Relaxed structures from a DFT study of interstitial Co inside the layer in free-standing monolayer InSe

They can include metastable forms and reference structures, such as a clean host or a free molecule. Learned potentials proposed many of the starting structures, and made any amorphous part.

A slab (CoIn72Se72, charge -1), relaxed in r2SCAN+rVV10:
145
Lattice="24.0428 0 0 -12.0214 20.8217 0 0 0 21" pbc="T T F"
Se 10.017 19.664 7.29
Se 4.021 2.32 7.547
Se 16.017 2.32 7.547
Se -2.003 5.77 7.548
Se 10.019 12.711 7.546
Se -8.026 16.203 7.549
Se 4.02 16.202 7.549
Se 0.023 2.315 7.569
Se 8.017 2.314 7.569
Se 12.02 2.313 7.569
Se 20.016 2.313 7.569
Se 2.008 5.784 7.561
Se 6.012 5.785 7.568
Se 10.018 5.784 7.57
Se 14.024 5.785 7.568
Se 18.029 5.784 7.559
Se 0.001 9.25 7.56
Se -4.007 9.25 7.559
Se 4.01 9.253 7.564
Se 8.014 9.252 7.568
Se 12.023 9.252 7.568
Se 16.027 9.253 7.563
Se -6.014 12.726 7.559
Se -2.003 12.725 7.557
Se 2.008 12.726 7.561
Se 6.012 12.721 7.56
Se 14.024 12.721 7.56
Se -4.01 16.198 7.56
Se 0.004 16.198 7.56
Se 8.026 16.176 7.57
Se 12.013 16.176 7.568
Se -10.006 19.684 7.57
Se -6.008 19.668 7.561
Se -2.003 19.668 7.565
Se 2.002 19.668 7.56
Se 6 19.682 7.569
In 4.009 0.012 8.84
In 16.027 0.012 8.84
In 22.04 3.442 8.842
In 2.017 3.465 8.84
In 6.008 3.468 8.841
In 10.019 3.468 8.845
In 14.03 3.468 8.841
In 18.022 3.465 8.839
In -3.998 6.926 8.829
In -0.009 6.926 8.83
In 4.003 6.939 8.841
In 8.013 6.942 8.844
In 12.024 6.942 8.844
In 16.034 6.939 8.841
In -6.01 10.411 8.832
In -2.003 10.408 8.83
In 2.004 10.411 8.833
In 6.009 10.416 8.841
In 10.018 10.416 8.84
In 14.027 10.416 8.841
In -8.022 13.897 8.829
In -4.009 13.883 8.831
In 0.003 13.883 8.831
In 4.016 13.896 8.831
In 8.025 13.873 8.84
In 12.012 13.874 8.839
In -6.028 17.351 8.83
In -2.003 17.351 8.833
In 2.021 17.351 8.831
In 6.036 17.365 8.843
In 10.021 17.442 8.776
In 14 17.367 8.842
In -4.01 20.818 8.842
In 0.005 20.817 8.842
In 8.092 20.775 8.777
In 11.942 20.778 8.776
Co 10.018 19.664 9.929
In 3.953 0.001 11.619
In 16.085 0.001 11.619
In 1.979 3.421 11.619
In 18.06 3.421 11.618
In 22.041 3.432 11.618
In 5.997 3.462 11.626
In 10.019 3.466 11.628
In 14.04 3.462 11.625
In -3.997 6.921 11.615
In -0.009 6.92 11.616
In 3.994 6.929 11.626
In 8.011 6.943 11.628
In 12.026 6.943 11.627
In 16.042 6.929 11.625
In -6.011 10.411 11.616
In -2.003 10.406 11.615
In 2.004 10.41 11.617
In 6.014 10.428 11.626
In 10.019 10.427 11.625
In 14.023 10.428 11.625
In -8.026 13.899 11.615
In -4.011 13.884 11.615
In 0.004 13.883 11.616
In 4.02 13.899 11.617
In 8.043 13.927 11.619
In 11.993 13.929 11.618
In -6.032 17.353 11.616
In -2.004 17.352 11.617
In 2.026 17.353 11.617
In 6.044 17.37 11.62
In 13.991 17.371 11.619
In -4.023 20.816 11.627
In 0.017 20.815 11.626
In 10.016 17.793 11.759
In 8.398 20.601 11.758
In 11.64 20.6 11.758
Se -0.012 2.236 12.842
Se 20.051 2.237 12.842
Se 8.074 16.244 12.842
Se 11.962 16.245 12.842
Se -10.09 19.692 12.843
Se 6.085 19.691 12.843
Se 4.004 2.311 12.906
Se 8.012 2.312 12.898
Se 12.026 2.312 12.897
Se 16.033 2.312 12.906
Se -2.003 5.767 12.894
Se 1.992 5.758 12.886
Se 6.008 5.782 12.897
Se 10.019 5.784 12.899
Se 14.029 5.782 12.897
Se 18.044 5.759 12.885
Se -4.008 9.246 12.884
Se 0.001 9.246 12.885
Se 4.008 9.253 12.892
Se 8.015 9.258 12.897
Se 12.022 9.258 12.897
Se 16.029 9.254 12.891
Se -6.017 12.727 12.885
Se -2.004 12.724 12.887
Se 2.011 12.727 12.885
Se 6.027 12.746 12.887
Se 10.019 12.729 12.905
Se 14.009 12.747 12.885
Se -8.029 16.203 12.893
Se -4.013 16.199 12.885
Se 0.006 16.199 12.885
Se 4.021 16.203 12.895
Se -6.038 19.668 12.887
Se -2.003 19.666 12.892
Se 2.032 19.668 12.887
Se 10.017 19.665 13.71

A slab (CoIn72Se72, charge -1, net moment 2 μB), relaxed in r2SCAN+rVV10:
145
Lattice="24.0428 0 0 -12.0214 20.8217 0 0 0 21" pbc="T T F"
Se 10.021 19.666 7.53
Se 4.019 2.32 7.818
Se 8.018 2.314 7.834
Se 12.023 2.314 7.834
Se 16.022 2.321 7.817
Se -2.001 5.778 7.823
Se 2.004 5.782 7.832
Se 6.013 5.787 7.834
Se 10.021 5.786 7.832
Se 14.028 5.787 7.834
Se 18.037 5.782 7.832
Se -4.004 9.253 7.836
Se 0.003 9.253 7.836
Se 4.009 9.256 7.833
Se 8.016 9.255 7.834
Se 12.026 9.255 7.834
Se 16.032 9.256 7.833
Se -6.01 12.728 7.836
Se -2.001 12.726 7.833
Se 2.009 12.728 7.836
Se 6.016 12.73 7.833
Se 10.021 12.716 7.818
Se 14.026 12.73 7.833
Se -8.018 16.2 7.824
Se -4.007 16.198 7.835
Se 0.006 16.198 7.835
Se 4.017 16.2 7.823
Se -6.012 19.666 7.833
Se -2.001 19.666 7.832
Se 2.011 19.667 7.833
Se 0.011 2.298 7.866
Se 20.031 2.298 7.866
Se 8.036 16.198 7.866
Se 12.005 16.198 7.867
Se -10.026 19.683 7.867
Se 6.025 19.682 7.866
In 10.02 17.481 9.049
In 8.128 20.759 9.047
In 11.913 20.76 9.049
In 4.015 0.018 9.11
In 8.015 -0.001 9.108
In 12.026 -0.001 9.108
In 16.026 0.018 9.11
In -2.001 3.468 9.113
In 2.024 3.469 9.11
In 6.015 3.473 9.108
In 10.021 3.472 9.109
In 14.027 3.473 9.107
In 18.018 3.468 9.11
In -3.998 6.935 9.107
In -0.003 6.935 9.107
In 4.007 6.942 9.108
In 8.017 6.942 9.109
In 12.024 6.942 9.109
In 16.035 6.942 9.108
In -6.008 10.413 9.109
In -2.001 10.412 9.109
In 2.006 10.413 9.109
In 6.012 10.415 9.108
In 10.021 10.411 9.108
In 14.029 10.416 9.108
In -8.015 13.891 9.108
In -4.005 13.883 9.109
In 0.003 13.883 9.109
In 4.013 13.891 9.107
In 8.029 13.87 9.11
In 12.013 13.87 9.11
In -10.019 17.356 9.113
In -6.017 17.352 9.107
In -2.001 17.353 9.109
In 2.016 17.352 9.107
In 6.017 17.355 9.113
Co 10.02 19.667 10.501
In 4.015 0.018 11.893
In 8.015 -0.001 11.896
In 12.026 -0.001 11.896
In 16.026 0.018 11.892
In -2.001 3.467 11.888
In 2.023 3.468 11.892
In 6.015 3.473 11.896
In 10.021 3.472 11.896
In 14.026 3.473 11.896
In 18.018 3.469 11.892
In -3.999 6.935 11.896
In -0.003 6.935 11.896
In 4.007 6.942 11.896
In 8.017 6.942 11.896
In 12.024 6.942 11.896
In 16.035 6.942 11.896
In -6.008 10.413 11.896
In -2.001 10.412 11.896
In 2.006 10.413 11.896
In 6.012 10.415 11.896
In 10.021 10.411 11.896
In 14.029 10.415 11.896
In -8.015 13.891 11.897
In -4.005 13.883 11.896
In 0.003 13.883 11.896
In 4.013 13.891 11.896
In 8.029 13.87 11.892
In 12.013 13.87 11.893
In -10.019 17.355 11.888
In -6.017 17.352 11.896
In -2.001 17.353 11.895
In 2.016 17.352 11.896
In 6.018 17.355 11.888
In 10.022 17.48 11.952
In 8.127 20.76 11.951
In 11.914 20.759 11.953
Se 0.01 2.297 13.135
Se 20.031 2.298 13.135
Se 8.037 16.199 13.135
Se 12.006 16.198 13.136
Se -10.026 19.682 13.136
Se 6.025 19.682 13.135
Se 4.019 2.32 13.185
Se 8.018 2.314 13.17
Se 12.023 2.314 13.17
Se 16.023 2.32 13.184
Se -2.001 5.777 13.179
Se 2.004 5.781 13.17
Se 6.013 5.787 13.17
Se 10.021 5.786 13.172
Se 14.028 5.787 13.17
Se 18.037 5.781 13.17
Se -4.004 9.252 13.168
Se 0.003 9.252 13.168
Se 4.01 9.256 13.171
Se 8.016 9.255 13.17
Se 12.025 9.255 13.17
Se 16.032 9.256 13.171
Se -6.011 12.728 13.169
Se -2.001 12.726 13.172
Se 2.009 12.728 13.169
Se 6.016 12.73 13.17
Se 10.021 12.716 13.185
Se 14.026 12.73 13.171
Se -8.018 16.2 13.179
Se -4.007 16.198 13.169
Se 0.006 16.198 13.168
Se 4.017 16.2 13.179
Se -6.013 19.667 13.17
Se -2.001 19.666 13.171
Se 2.011 19.667 13.17
Se 10.02 19.666 13.47

A slab (CoIn72Se72, charge -1), relaxed in HSE06:
145
Lattice="24.2335 0 0 -12.1167 20.9868 0 0 0 21" pbc="T T F"
Se 10.097 19.821 7.303
Se 0.025 2.334 7.603
Se 4.055 2.339 7.6
Se 8.081 2.332 7.63
Se 12.112 2.332 7.623
Se 16.141 2.338 7.587
Se 20.174 2.332 7.6
Se -2.017 5.82 7.579
Se 2.026 5.83 7.605
Se 6.061 5.83 7.625
Se 10.096 5.828 7.626
Se 14.132 5.83 7.612
Se 18.171 5.83 7.592
Se -4.038 9.326 7.592
Se 0.003 9.325 7.598
Se 4.042 9.325 7.613
Se 8.076 9.323 7.619
Se 12.116 9.324 7.612
Se 16.153 9.326 7.6
Se -6.06 12.829 7.597
Se -2.018 12.828 7.599
Se 2.022 12.827 7.604
Se 6.059 12.821 7.603
Se 10.097 12.81 7.587
Se 14.136 12.822 7.596
Se -8.084 16.331 7.59
Se -4.04 16.328 7.609
Se 0.001 16.327 7.608
Se 4.047 16.328 7.591
Se 8.087 16.303 7.605
Se 12.11 16.304 7.602
Se -10.081 19.84 7.608
Se -6.054 19.825 7.615
Se -2.02 19.825 7.622
Se 2.014 19.824 7.608
Se 6.045 19.838 7.606
In -4.03 6.983 8.838
In -0.009 6.983 8.846
In -6.057 10.494 8.845
In -2.019 10.491 8.846
In -8.084 14.005 8.846
In 10.1 17.588 8.768
In 8.164 20.937 8.769
In 12.031 20.938 8.769
In 4.04 0.012 8.869
In 16.155 0.012 8.86
In 2.03 3.493 8.863
In 6.054 3.496 8.879
In 10.098 3.496 8.883
In 14.141 3.496 8.865
In 18.165 3.493 8.851
In 22.215 3.472 8.85
In 4.033 6.994 8.871
In 8.077 6.997 8.879
In 12.119 6.997 8.871
In 16.162 6.994 8.855
In 2.019 10.494 8.856
In 6.057 10.5 8.868
In 10.098 10.499 8.864
In 14.138 10.499 8.857
In -4.041 13.992 8.852
In 0.002 13.993 8.855
In 4.046 14.006 8.852
In 8.088 13.985 8.858
In 12.108 13.984 8.854
In -6.074 17.488 8.858
In -2.019 17.488 8.865
In 2.036 17.488 8.856
In 6.082 17.501 8.858
In 14.114 17.503 8.858
In -4.043 20.983 8.881
In 0.005 20.983 8.875
Co 10.1 19.821 9.903
In 18.206 3.448 11.644
In 22.215 3.457 11.641
In -4.029 6.976 11.638
In -0.009 6.976 11.646
In -6.058 10.494 11.644
In -2.019 10.489 11.645
In -8.089 14.01 11.646
In 12.089 14.043 11.647
In 6.093 17.509 11.648
In 14.102 17.51 11.648
In 3.981 -0.002 11.662
In 16.214 -0.002 11.653
In 1.989 3.448 11.656
In 6.043 3.489 11.678
In 10.097 3.493 11.68
In 14.153 3.489 11.664
In 4.025 6.984 11.67
In 8.074 6.998 11.677
In 12.121 6.998 11.669
In 16.17 6.985 11.654
In 2.02 10.494 11.654
In 6.061 10.511 11.667
In 10.098 10.512 11.663
In 14.134 10.512 11.656
In -4.043 13.994 11.651
In 0.004 13.994 11.654
In 4.051 14.01 11.652
In 8.106 14.043 11.651
In -6.08 17.491 11.658
In -2.019 17.489 11.664
In 2.041 17.49 11.656
In -4.056 20.98 11.679
In 0.017 20.98 11.674
In 10.097 17.941 11.759
In 8.469 20.762 11.758
In 11.725 20.761 11.76
Se -0.021 2.248 12.843
Se 20.213 2.249 12.837
Se 8.142 16.381 12.843
Se 12.053 16.381 12.841
Se -10.182 19.846 12.848
Se 6.142 19.848 12.843
Se 4.029 2.327 12.927
Se 8.074 2.33 12.929
Se 12.125 2.33 12.922
Se 16.167 2.329 12.915
Se -2.021 5.811 12.895
Se 2.004 5.804 12.901
Se 6.053 5.829 12.924
Se 10.1 5.832 12.926
Se 14.144 5.829 12.911
Se 18.189 5.804 12.888
Se -4.04 9.319 12.889
Se -0.001 9.319 12.896
Se 4.038 9.329 12.911
Se 8.079 9.335 12.918
Se 12.119 9.335 12.912
Se 16.157 9.328 12.897
Se -6.066 12.827 12.894
Se -2.02 12.823 12.899
Se 2.026 12.829 12.901
Se 10.098 12.836 12.915
Se 14.12 12.849 12.893
Se 6.076 12.851 12.9
Se -8.096 16.331 12.905
Se -4.046 16.325 12.905
Se 0.008 16.326 12.906
Se 4.056 16.332 12.906
Se -6.089 19.821 12.911
Se -2.018 19.82 12.92
Se 2.051 19.823 12.905
Se 10.093 19.821 13.697

A slab (CoIn72Se72, charge -2, net moment 1 μB), relaxed in r2SCAN+rVV10:
145
Lattice="24.0428 0 0 -12.0214 20.8217 0 0 0 21" pbc="T T F"
Se 0.191 2.393 7.33
Se 19.851 2.418 7.306
Se 10.041 19.446 7.322
Se 8.013 2.306 7.831
Se 12.024 2.307 7.83
Se 6.02 5.784 7.817
Se 10.019 5.776 7.838
Se 14.018 5.784 7.818
Se -4 9.226 7.832
Se -0.008 9.226 7.83
Se 4.005 9.249 7.829
Se 16.032 9.249 7.831
Se 8.013 9.251 7.838
Se 12.025 9.251 7.839
Se -6.017 12.72 7.849
Se -2.004 12.714 7.837
Se 2.008 12.718 7.846
Se 6.011 12.722 7.831
Se 10.018 12.709 7.818
Se 14.027 12.722 7.832
Se -8.033 16.214 7.823
Se -4.015 16.195 7.839
Se 0.005 16.194 7.837
Se 4.024 16.209 7.828
Se -6.041 19.664 7.823
Se -2.006 19.666 7.848
Se 2.028 19.665 7.828
Se 4.003 2.333 7.87
Se 16.039 2.332 7.879
Se -2.002 5.669 7.908
Se 2.019 5.759 7.877
Se 18.018 5.759 7.883
Se 8.039 16.186 7.877
Se 11.998 16.181 7.872
Se 6.109 19.715 7.909
Se -10.157 19.74 7.977
In 20.365 0.172 8.787
In 22.048 3.097 8.79
In 23.661 0.21 8.868
In 3.961 0.009 9.115
In 16.078 0.003 9.112
In 1.856 3.374 9.075
In 18.195 3.371 9.075
In 6.006 3.474 9.11
In 10.019 3.453 9.106
In 14.031 3.473 9.111
In -0.017 6.889 9.113
In 4.013 6.928 9.11
In 8.009 6.932 9.106
In 12.029 6.931 9.107
In 16.024 6.928 9.112
In 20.056 6.889 9.115
In -5.997 10.388 9.107
In -2.003 10.385 9.107
In 1.99 10.386 9.105
In 6.001 10.411 9.105
In 10.018 10.413 9.107
In 14.037 10.412 9.107
In -8.026 13.907 9.105
In -4.007 13.878 9.108
In 0 13.877 9.107
In 4.018 13.901 9.105
In 8.025 13.876 9.111
In 12.012 13.875 9.111
In -2.005 17.347 9.107
In -6.034 17.36 9.105
In 2.023 17.358 9.104
In 6.044 17.385 9.112
In 13.99 17.38 9.115
In 10.022 17.521 9.076
In -4.039 20.813 9.105
In 0.025 20.815 9.104
Co 21.941 1.21 10.5
In 3.961 0.01 11.884
In 16.079 0.003 11.885
In 1.856 3.374 11.922
In 18.195 3.371 11.925
In 6.006 3.474 11.887
In 10.019 3.453 11.891
In 14.031 3.473 11.886
In -0.017 6.889 11.885
In 4.013 6.928 11.886
In 8.009 6.932 11.889
In 12.029 6.932 11.89
In 16.024 6.929 11.888
In 20.055 6.89 11.887
In -5.997 10.388 11.894
In -2.004 10.386 11.894
In 1.99 10.387 11.892
In 6.001 10.412 11.89
In 10.019 10.413 11.89
In 14.037 10.412 11.892
In -8.026 13.907 11.894
In -4.007 13.878 11.891
In -0.001 13.877 11.89
In 4.018 13.901 11.892
In 8.025 13.877 11.887
In 12.013 13.876 11.887
In -2.005 17.347 11.89
In -6.034 17.361 11.894
In 2.023 17.358 11.892
In 6.044 17.385 11.885
In 13.99 17.38 11.884
In 10.023 17.521 11.924
In -4.039 20.813 11.893
In 0.025 20.815 11.891
In 23.662 0.211 12.132
In 20.366 0.171 12.212
In 22.046 3.097 12.21
Se -10.156 19.741 13.022
Se 4.003 2.334 13.128
Se 16.039 2.331 13.119
Se -2.002 5.669 13.092
Se 2.019 5.76 13.12
Se 18.018 5.759 13.118
Se 8.039 16.186 13.122
Se 11.998 16.181 13.127
Se -2.006 19.667 13.149
Se 6.109 19.715 13.089
Se 8.013 2.307 13.166
Se 12.024 2.307 13.167
Se 6.02 5.785 13.179
Se 10.019 5.776 13.158
Se 14.018 5.783 13.18
Se -3.999 9.227 13.17
Se -0.007 9.226 13.168
Se 4.005 9.249 13.166
Se 16.031 9.249 13.17
Se 8.012 9.251 13.158
Se 12.025 9.251 13.158
Se -6.017 12.72 13.151
Se -2.004 12.714 13.162
Se 2.009 12.718 13.15
Se 6.01 12.722 13.166
Se 10.018 12.709 13.18
Se 14.027 12.722 13.167
Se -8.033 16.214 13.176
Se -4.015 16.195 13.159
Se 0.006 16.194 13.16
Se 4.024 16.209 13.169
Se -6.04 19.665 13.175
Se 2.028 19.665 13.168
Se 0.191 2.395 13.669
Se 19.85 2.417 13.694
Se 10.042 19.447 13.677

A slab (CoIn72Se72, charge -2, net moment 1 μB), relaxed in r2SCAN+rVV10:
145
Lattice="24.0428 0 0 -12.0214 20.8217 0 0 0 21" pbc="T T F"
Se 2.041 5.943 7.334
Se -5.852 19.616 7.331
Se 8.092 2.33 7.449
Se 0.079 2.396 7.437
Se 4.087 2.36 7.363
Se 6.064 5.842 7.45
Se -9.906 19.691 7.437
Se 12.102 2.323 7.518
Se 10.076 5.817 7.492
Se 0.007 9.289 7.516
Se 4.054 9.328 7.496
Se 8.064 9.319 7.518
Se -1.986 12.734 7.546
Se 2.039 12.762 7.55
Se -3.972 16.182 7.515
Se 0.051 16.206 7.549
Se -1.915 19.668 7.495
Se 16.108 2.309 7.61
Se -1.992 5.758 7.573
Se 14.075 5.793 7.557
Se 18.07 5.756 7.595
Se -3.995 9.251 7.56
Se 12.055 9.292 7.557
Se 16.048 9.265 7.576
Se -6.007 12.736 7.56
Se 6.063 12.796 7.587
Se 10.054 12.794 7.611
Se 14.021 12.77 7.595
Se -8.03 16.216 7.573
Se 4.076 16.234 7.638
Se 2.093 19.673 7.586
Se 20.105 2.232 7.768
Se 8.107 16.307 7.771
Se 11.986 16.294 7.769
Se 6.156 19.689 7.772
Se 10.299 19.826 7.957
In 4.181 0.007 8.646
In 2.097 3.614 8.648
In 8.05 -0.001 8.719
In 6.043 3.488 8.688
In 10.067 3.485 8.749
In 4.025 6.971 8.72
In 8.052 6.975 8.749
In 12.074 0.011 8.803
In 14.083 3.473 8.833
In 0.054 6.94 8.758
In 16.075 6.943 8.847
In 12.058 6.961 8.804
In -5.983 10.426 8.839
In -1.984 10.416 8.819
In 2.027 10.423 8.785
In 6.047 10.45 8.804
In 14.051 10.449 8.847
In 10.05 10.459 8.834
In -3.992 13.894 8.819
In 0.019 13.891 8.82
In -5.983 17.398 8.757
In -1.981 17.365 8.785
In 16.101 0.008 8.91
In -1.84 3.427 8.875
In 18.101 3.46 8.925
In -3.963 6.932 8.851
In -7.999 13.923 8.851
In 4.034 13.9 8.864
In 8.058 13.939 8.91
In 12.048 13.945 8.926
In 2.034 17.364 8.864
In -9.973 17.514 8.875
In 6.048 17.372 9.006
In 0.59 0.339 9.181
In 10.076 17.524 9.152
In 8.195 20.785 9.152
In 3.805 0.181 11.413
In 2.06 3.208 11.417
In 7.918 0.005 11.506
In 6.063 3.499 11.472
In 10.052 3.48 11.53
In 0.048 6.861 11.549
In 3.964 6.854 11.507
In 8.04 6.965 11.53
In -6.055 17.433 11.548
In 11.965 0.008 11.583
Co 1.245 0.722 11.636
In 14.054 3.474 11.617
In -3.974 6.92 11.632
In 16.063 6.941 11.631
In 12.045 6.953 11.587
In -5.989 10.423 11.622
In -1.99 10.391 11.602
In 2 10.374 11.569
In 5.99 10.357 11.584
In 10.036 10.433 11.618
In 14.044 10.44 11.631
In 3.98 13.847 11.648
In -8.015 13.919 11.632
In -4.017 13.902 11.602
In -0.015 13.872 11.604
In 1.961 17.345 11.648
In -2.037 17.366 11.569
In -1.885 3.378 11.67
In 18.068 3.447 11.704
In 7.968 13.813 11.685
In 12.02 13.923 11.705
In -10.036 17.5 11.671
In 3.926 20.816 11.685
In 5.946 17.313 11.79
In 11.154 20.307 11.803
In 9.867 17.331 11.96
In 7.926 20.7 11.96
Se 2.016 5.629 12.748
Se -6.139 19.754 12.746
Se 8.056 2.327 12.767
Se 6.044 5.811 12.767
Se 10.029 5.79 12.822
Se 0.013 9.199 12.833
Se 3.987 9.173 12.815
Se -4.048 16.233 12.832
Se -2.083 19.687 12.815
Se 12.025 2.326 12.854
Se 16.014 2.321 12.949
Se 4.175 2.409 12.856
Se -1.967 5.775 12.866
Se 14.035 5.796 12.882
Se 18.051 5.798 12.931
Se 8.028 9.25 12.855
Se -3.992 9.254 12.892
Se 12.038 9.255 12.882
Se 16.046 9.264 12.895
Se 5.952 12.629 12.917
Se -6.003 12.736 12.892
Se -2.017 12.716 12.87
Se 1.965 12.674 12.88
Se 10.018 12.707 12.949
Se 14.047 12.732 12.931
Se -8.002 16.229 12.866
Se -0.062 16.185 12.879
Se 1.893 19.661 12.917
Se 0.018 2.255 13.021
Se 20.068 2.328 12.989
Se 3.899 16.132 12.97
Se 12.05 16.215 12.989
Se -10.056 19.71 13.022
Se 7.855 16.019 13.085
Se 5.782 19.615 13.082
Se 9.445 19.334 13.669

A slab (CoIn72Se72, charge -2, net moment 1 μB), relaxed in r2SCAN+rVV10:
145
Lattice="24.0428 0 0 -12.0214 20.8217 0 0 0 21" pbc="T T F"
Se 0.138 2.391 7.422
Se 19.894 2.391 7.422
Se 10.016 19.495 7.401
Se 8.011 2.311 7.838
Se 12.021 2.31 7.839
Se 6.016 5.786 7.827
Se 10.016 5.78 7.842
Se 14.016 5.787 7.828
Se -4.001 9.23 7.836
Se -0.011 9.229 7.83
Se 4.003 9.251 7.836
Se 8.01 9.254 7.842
Se 12.022 9.254 7.842
Se 16.032 9.251 7.839
Se -2.005 12.715 7.843
Se 2.005 12.72 7.847
Se 6.008 12.724 7.835
Se 10.017 12.715 7.825
Se 14.026 12.725 7.837
Se -8.028 16.21 7.831
Se -4.015 16.196 7.844
Se 0.003 16.197 7.842
Se 4.019 16.211 7.826
Se -6.035 19.667 7.832
Se 2.023 19.668 7.829
Se 3.998 2.333 7.872
Se 16.034 2.334 7.868
Se 2.015 5.764 7.87
Se 18.017 5.764 7.876
Se -6.017 12.719 7.851
Se 8.032 16.187 7.863
Se 12.001 16.186 7.866
Se -10.125 19.724 7.947
Se -2.006 19.669 7.851
Se 6.116 19.724 7.947
Se -2.006 5.658 7.953
In 20.339 0.162 8.933
In 23.737 0.162 8.933
In 22.038 3.125 8.942
In 3.964 0.011 9.119
In 16.067 0.012 9.115
In 1.865 3.389 9.092
In 18.166 3.387 9.093
In 6 3.473 9.116
In 10.016 3.459 9.112
In 14.033 3.474 9.115
In -0.011 6.897 9.12
In 4.004 6.929 9.114
In 8.006 6.936 9.112
In 12.025 6.936 9.112
In 16.027 6.929 9.118
In 20.043 6.897 9.125
In -5.997 10.39 9.114
In -2.004 10.386 9.112
In 1.985 10.389 9.106
In 5.999 10.415 9.111
In 10.016 10.417 9.111
In 14.034 10.414 9.111
In -8.024 13.902 9.111
In -4.009 13.879 9.112
In -0.002 13.879 9.111
In 4.014 13.903 9.105
In 8.021 13.886 9.112
In 12.012 13.884 9.114
In -6.032 17.361 9.112
In -2.005 17.35 9.113
In 2.022 17.361 9.107
In 6.04 17.377 9.114
In 13.993 17.377 9.117
In 10.016 17.507 9.077
In -4.034 20.817 9.111
In 0.022 20.816 9.112
Co 22.038 1.154 10.504
In 3.965 0.012 11.891
In 16.066 0.013 11.887
In 1.867 3.394 11.924
In 18.167 3.394 11.926
In 6.002 3.474 11.894
In 10.017 3.458 11.897
In 14.032 3.474 11.894
In -0.011 6.898 11.891
In 4.006 6.931 11.892
In 8.006 6.937 11.895
In 12.025 6.937 11.896
In 16.028 6.93 11.896
In 20.042 6.9 11.897
In -5.996 10.392 11.902
In -2.007 10.387 11.899
In 1.987 10.391 11.894
In 6 10.417 11.895
In 10.016 10.418 11.895
In 14.032 10.417 11.895
In -8.025 13.905 11.899
In -4.01 13.881 11.896
In -0.001 13.88 11.895
In 4.015 13.904 11.893
In 8.022 13.888 11.89
In 12.011 13.887 11.892
In -6.032 17.363 11.9
In -2.005 17.351 11.896
In 2.022 17.363 11.895
In 6.042 17.38 11.886
In 13.992 17.381 11.888
In 10.015 17.509 11.91
In -4.034 20.817 11.898
In 0.023 20.817 11.899
In 20.326 0.179 12.067
In 23.751 0.18 12.066
In 22.037 3.121 12.076
Se 4.001 2.333 13.14
Se 16.033 2.333 13.139
Se -2.005 5.659 13.061
Se 2.019 5.77 13.141
Se 18.015 5.769 13.146
Se 8.036 16.192 13.136
Se 11.997 16.192 13.135
Se -10.127 19.727 13.061
Se 6.115 19.727 13.056
Se 8.012 2.311 13.172
Se 12.022 2.311 13.171
Se 6.016 5.788 13.181
Se 10.015 5.781 13.165
Se 14.015 5.787 13.182
Se -4 9.234 13.183
Se -0.008 9.233 13.176
Se 4.003 9.255 13.169
Se 8.01 9.255 13.164
Se 12.021 9.256 13.165
Se 16.028 9.255 13.172
Se -6.017 12.723 13.16
Se -2.005 12.718 13.165
Se 2.007 12.721 13.154
Se 6.009 12.728 13.167
Se 10.015 12.716 13.179
Se 14.023 12.727 13.17
Se -8.032 16.213 13.177
Se -4.015 16.198 13.166
Se 0.005 16.198 13.163
Se 4.021 16.212 13.172
Se -6.035 19.669 13.179
Se -2.006 19.669 13.159
Se 2.025 19.668 13.176
Se 0.143 2.398 13.598
Se 19.89 2.395 13.599
Se 10.016 19.506 13.576
